Simulation summary

Compound; Space group; Method; Lowest zone-centre optic mode frequency (negative when imaginary) [cm-1]
Al4AsO3; I4/mmm; GGA-PBEsol; -347.2